Compound  Symmetry  System  Functional  Result
Mn4Al5Cr3O16  P2/m, No. 10  -  r2SCAN+U  theoretical band gap E_g 3.4 eV
clinopyroxene LiFeSi2O6  C2/c, No. 15  element: Li  r2SCAN+U  theoretical energy gap E_g of the framework with all Li atoms removed 0.51 eV